DFT-PBEsol gives monoclinic Cs₄CdZnSn₂ (C2/m) a mean distance d_avg of the 15 nearest atoms from the Cs site of 4.225 Å.